Calculated properties

formula & symmetry & theory & total magnetic moment per atom [Bohr magnetons per atom] \\
\hline
CoCu3Al4 & P3m1 & PW91 & 0.12 \\